TPSSh predicts that V₂S₅ (vanadium(V) sulfide) (P2₁/m, monoclinic) ((001) biaxial strain, ε_∥ = +1%, ε_⊥ = 0) has a calculated minimum direct energy gap of 0.422 eV.
HISS gives CuAsS₂ (Pnma, orthorhombic) a calculated minimum direct energy gap of 1.503 eV.
vdW-DF2 predicts that Pt₂Hf₃SSe₉ (P3m1, trigonal) has a calculated minimum direct energy gap of 1.024 eV.
HSEsol predicts that Cs₂PoI₆ (I4/m, tetragonal) ((001)-plane biaxial strain: +1.5%) has a calculated minimum direct energy gap of 2.504 eV.
LDA gives PbOsTaLi (F4̄3m, cubic) a calculated minimum direct energy gap of 1.436 eV.
TASK gives TlPF₆ (thallous hexafluorophosphate) (R3̄m, rhombohedral) ((0001) biaxial strain, ε_∥ = +1.6%, ε_⊥ = 0) a calculated minimum direct energy gap of 8.893 eV.
WC predicts that WO3 (P21/c) (+3.6% shear strain between [001] and [010]) has a calculated minimum direct energy gap of 1.508 eV. In the lab, unstrained WO3 (monoclinic, P21/c) shows a band gap of 2.8 eV.
HSE06 predicts that CsAuF₆ (cesium hexafluoroaurate(V)) (R3̄m, rhombohedral) has a calculated minimum direct energy gap of 4.753 eV.